Si (silicon), S at a substitutional site neighboring Ge at a substitutional site, net spin 1 μB at charge +1 and 0 μB at charge 0
functional: r²SCAN + one-dimensional multiphonon theory with HSE06 coupling
remark: other routes probably dominate; such values missed their lab check badly, and real capture can be far faster
direct multiphonon electron capture cross-section at 300 K, charge state +1: 1.1e-15 cm²

polar o-ZrO2 with 12.5% of the cations replaced by Tb and 3.12% of the O sites left vacant as compensation, stress-free, one quasi-random Zr28Tb4O62 cell, single domain, axis 1 the long one and 3 along the polarization as counted from fluorite
functional: HSE06
remark: not checked against measurements; a more distorted form of the stress-free polar phase is lower
piezoelectric tensor component e33: -0.80 C/m²
piezoelectric tensor component e31: -0.73 C/m²
piezoelectric tensor component e32: -1.08 C/m²
piezoelectric tensor component e15: -0.05 C/m²
piezoelectric tensor component e24: 0.72 C/m²

reactant complex of the gas-phase reaction MoH2Cp2 + Si(OH)(CH3)(OSiH3)2 → MoH(OSi(CH3)(OSiH3)2)Cp2 + H2, singlet; second reactant: a molecular model of a silanol beside a methyl; surface modeled: a low-k organosilicate
functional: PW6B95-D3(BJ)//ωB97X-D3(BJ)
remark: not checked against measurements
enthalpy change from the free reactants at 298 K: -53.9 kJ mol⁻¹

Aurivillius-phase SrBi2Ta2O9 in Cmc21, Er on Sr's site
functional: DD-RSH-CAM
d_min(Er–O), q = +1: 2.36 Å
displacement of Er from the lattice site in charge state +1: 0.20 Å

Si–N bond cleavage by aqueous OH⁻ in the silicon nitride cluster model SiF3-NHSiH3, 4 further explicit waters, etchant at 1 mol/L, associative path
functional: B3LYP-D4/C-PCM
remark: this method missed its lab check; ωB97M-V's Si-N barriers are far below those from measured etch rates
ΔG at 25 °C from the lower to the upper of the two points defining the ωB97M-V barrier: 55.0 kJ mol⁻¹

gaseous Fe(CO)3(thf)⁺, quartet, cation of: tricarbonyl(tetrahydrofuran)iron
functional: ωB97M-V//ωB97X-D3(BJ)
remark: a ground state's spin is unsure
electronic energy of the S = 1/2 state relative to the S = 3/2 state: 0.24 eV

a free-standing (111) film of 6 cation layers cut from polar orthorhombic (Pca21) ZrO2, polar axis c, 1×2 cell, with 2 × (OH⁻ added on the positive face and H⁺ added on the negative face), doped with 2 La for Zr and 1 O vacancy per 92 Å² cell, dopants in the outermost cation layer at the polarization's positive face
functional: r²SCAN+rVV10
remark: not checked against measurements
mean Δ bond vector, doped vs undoped, cation layer 1 from the positive end of the polarization: 0.40 Å
mean Δ bond vector, doped vs undoped, cation layer 2 from the positive end of the polarization: 0.08 Å
mean Δ bond vector, doped vs undoped, cation layer 3 from the positive end of the polarization: 0.02 Å
mean Δ bond vector, doped vs undoped, cation layer 4 from the positive end of the polarization: 0.01 Å
mean Δ bond vector, doped vs undoped, cation layer 5 from the positive end of the polarization: 0.00 Å
mean Δ bond vector, doped vs undoped, cation layer 6 from the positive end of the polarization: 0.00 Å

monoclinic hafnia in P21/c, #14, Nb atom occupying a Hf lattice site neighboring a La atom occupying a Hf lattice site, charge +1, spin 1/2, about C1 symmetry, nucleus: Hf with 7 O at 2.00 to 2.42 Å, 2.2 Å from the atom with the most spin
functional: r²SCAN on HSE06 geometries
spin-up minus spin-down electron count in the atom's Voronoi cell: -0.012 electrons

TiO2(001) (anatase, hydroxylated, terminal OH at 4.7 nm⁻²), Ti atom (in C8H20N2Ti; bonded to 2 N, and to 2 O of the surface) of the adsorbed product of the step O-H* + O-Ti(NEt2)3* → (O)2Ti(NEt2)2* + HNEt2 (earlier: Ti(NEt2)4 binds at O-H and loses NEt2 as HNEt2), coverage 0.78 per nm²
functional: r²SCAN ΔSCF on r²SCAN+rVV10 geometries
remark: its lab check passed, but had no case like this; the real surface's full reconstruction is left out; the product may have lower forms; less sure for a transition metal in a compound
ΔEB(Ti 2p3/2) relative to the substrate line: -1.62 eV
initial-state contribution to the Ti 2p3/2 core-level shift relative to the substrate peak: -1.78 eV
final-state component of the Ti 2p3/2 CLS (referenced to the substrate line): 0.16 eV

the reaction Si3H8* → SiH3SiH2SiH2* + H* on Si-terminated C54-TiSi2(111) precovered with 10.3 CH3 per nm², 1.36 nm² cell
functional: rev-vdW-DF2
remark: this method missed its lab check on clean surfaces' barriers; the surface itself rearranges; it may split as it lands; the layer has a lower arrangement that the search missed; the layer rearranges into a lower form than its reference; may include a further rebuilding of the surface; the barrier may be too low, as DFT didn't follow the whole path
forward activation barrier from the adsorbed reactant: 1.73 eV

amorphous InGaZnO4 of low density (5.24 g/cm³), Zn atom (bonded to 4 O and 1 H; to 4 O without the defect; 1.94 Å from the defect) at an O vacancy with one H 3.1 Å away (charge -1; as H on metal; the missing O was bonded to 1 In, 2 Ga and 1 Zn; the metals nearest to the vacant site are Zn at 1.6 Å, In at 2.0 Å, Ga at 2.3 Å, In at 3.2 Å and Ga at 3.4 Å)
functional: r2SCAN
remark: such values missed their lab check; a learned potential made the glass; it may ionize in a larger cell; metals trap two of the electrons, and in HSE06 such forms are almost never as stable as charge +1
electric quadrupole interaction constant C_Q(⁶⁷Zn): 39.3 MHz
asymmetry parameter of the nuclear quadrupole interaction: 0.14

3C-silicon carbide, vanadium atom occupying a Si lattice site, 3C polytype, charge -1, spin 1, about Td symmetry, nucleus: C with 4 Si at 1.88 to 1.90 Å, 3.61 Å from the atom with the most spin, mean of 12 alike
functional: PBEsol on HSE06 geometries
remark: not a gapped ground state in this method
¹³C isotropic hyperfine parameter a_iso: 2.18 MHz
dipolar ¹³C hyperfine coupling constant T (A∥ = a_iso + 2T): 0.27 MHz
spin-up minus spin-down electron count in the atom's Voronoi cell: 0.002 electrons

aqueous conversion of [Ba(C4H4O6)(OH)(H2O)5]⁻ (distorted dodecahedral, singlet, ligand bound by 2 carboxyl O, protonated at alcohol O ×2) to [Ba(C4H4O6)(OH)(H2O)4]⁻ (capped trigonal prismatic, singlet, ligand bound by 2 carboxyl O, protonated at alcohol O ×2), balanced by liquid water; ligand, in any protonation state: L-tartrate
functional: LC-ωPBE-D3(BJ)/SMD//B3LYP-D4 with no outer waters
remark: not checked against measurements
ΔG⦵ at 25 °C: -1.3 kJ mol⁻¹

O-O-bond-conserving cleavage of the Si-N bond of Si(NHSiH3)(OH)2-NHSiH3 by anionic HO2⁻ in water (cluster model of silicon nitride), 3 further explicit waters, etchant at 1 mol/L, associative path
functional: ωB97M-V/SMD//B3LYP-D4
remark: this method missed its lab check
Gibbs energy change ΔG for forming the prereaction complex from the separated reactants at 25 °C: -7.4 kJ mol⁻¹
ΔG of TS1 for Si-O bond formation at 25 °C with respect to the separate reactants: 29.3 kJ mol⁻¹
ΔG of the first intermediate (adduct) vs. separated reactants at 25 °C: 11.6 kJ mol⁻¹
Gibbs free energy change from the isolated reactants to the second transition state (hydrogen transfer) at 25 °C: 53.1 kJ mol⁻¹
free energy of intermediate 2 (an adduct) with respect to the isolated reactants at 25 °C: 25.1 kJ mol⁻¹
free energy at 25 °C of the third activated complex (cleavage of the Si-N bond) with the separated reactants taken as zero: 26.8 kJ mol⁻¹

bare Ir(111), ordered monolayer of the alcohol C12H26O (R-OH → RO* + ½ H2, R = dodecyl)
functional: optB88-vdW on rev-vdW-DF2 geometries
remark: this kind of calculation missed its lab check
optimal packing density among 3.93, 4.49 and 5.24 (lowest energy per molecule): 3.93 molecules/nm²

reaction Ru(chd)(CO)3* → Ru(CO)3* + chd* on Ru(10-15) precovered with 5.9 O per nm², 1.69 nm² cell, chd: 1,3-cyclohexadiene
functional: rev-vdW-DF2
remark: this method missed its lab check on clean surfaces' barriers; a ligand is bound by another atom than usual; the layer rearranges into a higher form than its reference, and a lower one may exist; an adsorbed state may be short-lived; the barrier may be far too high, as the path may not begin at the reactant's lowest pose; the search may have missed a lower arrangement of the layer; DFT didn't follow the whole path
forward activation barrier from the adsorbed reactant: 1.50 eV

wurtzite BeO in P63mc, B on Be's site next to interstitial H, charge -2, atom: O with 3 Be at 1.57 to 1.67 Å and 1 B at 1.59 Å, 1.6 Å from the defect
functional: r2SCAN
ground-state Bader charge of O: -1.69 e
change in O Bader charge relative to the perfect crystal: 0.03 e

[In(H2PO4)2(H2O)4]⁺(aq) + H2PO4⁻(aq) ⇌ [In(H2PO4)3(H2O)3](aq) + H2O, ligand, in any protonation state: phosphate
functional: ωB97M-V/SMD//B3LYP-D4 with no outer waters
remark: this method missed its lab check; the method's mean absolute error on like measurements is 9.3 log units
base-10 logarithm of the binding constant K at 25 °C: 9.5
ΔG° of reaction at 25 °C: -54.2 kJ mol⁻¹

ZnO (zinc(II) oxide) in P63mc, #186, Cd substituting for Zn at a mixed (a+c) threading dislocation, Burgers vector 1/3⟨11-23⟩, line along [0001], glide plane (1-100), lowest core structure found, one defect per 10.4 Å of line
functional: r2SCAN
remark: this method missed its lab check in Si; may not be converged with the cell's size
binding energy to the dislocation in charge state 0 (positive = attractive): 0.57 eV

gas-phase dissociation SbCl3(NMe3) → SbCl2(NMe3) + Cl
functional: CCSD(T)//ωB97X-D3(BJ)
remark: not checked against measurements
energy required to break the bond at T = 0 K: 3.50 eV

gaseous Si(iBu)Cl3, name: trichloro(isobutyl)silane
functional: CCSD(T)//ωB97X-D3(BJ)
remark: not checked against measurements
vertical ionization energy: 10.97 eV
adiabatic IE: 10.06 eV
VDE of the anion: 2.46 eV

MoSi2(112) surface reaction SiHCl3* → SiHCl2* + Cl* (tetragonal structure, Si-terminated slab, 8.1 at./nm² of preadsorbed Cl), 1.24 nm² cell
functional: rev-vdW-DF2
remark: the layer has a lower arrangement that the search missed; the surface itself rearranges; the layer rearranges into a higher form than its reference, and a lower one may exist; may include a further rebuilding of the surface
Si-Cl bond length in the transition state (breaking bond): 2.42 Å
magnitude of the imaginary frequency at the transition state in the rigid-slab approximation: 149 1/cm
net atomic Bader charges summed over the adsorbate in the transition state: -0.28 e
ZPE correction to the forward barrier: -0.03 eV

amorphous gallium zinc oxide with an atomic Ga:Zn ratio of 5:1, O atom (neighbours Ga at 1.84 Å (which has 4 O), Ga at 1.84 Å (4 O), Zn at 2.06 Å (4 O); 2.35 Å from the defect) at an O vacancy (charge +2; the missing O was bonded to 3 Ga and 1 Zn; nearest metals Zn at 2.3 Å, Ga at 2.4 Å, Ga at 2.5 Å, Ga at 2.6 Å and Ga at 3.2 Å)
functional: r²SCAN with half a core hole
remark: such values missed their lab check; a learned potential made the glass; includes a lasting rearrangement of the glass
O K-edge absorption onset shift relative to the same atom without the defect: -0.24 eV
O K-edge absorption centroid shift relative to the same atom without the defect: 0.03 eV

amorphous GeSe2, reaction Se-Se + HCl → Se-Cl + H-Se of one molecule with one Se-Se bond, at one 2.4 Å bond picked for a low transition state, with the attacked Se bonded to 1 Ge and 1 Se, and the leaving Se to 1 Ge and 1 Se at an angle of 94° to the bond, with the molecule beside it, before it reacts
functional: r²SCAN+rVV10
remark: a learned potential made the glass
partial charge of the attacked selenium from Bader analysis: -0.18 e
Bader charge on the leaving Se atom: -0.26 e
Bader effective charge of the Cl atom originating from the molecule: -0.42 e
net atomic charge of the transferred H from Bader analysis: 0.32 e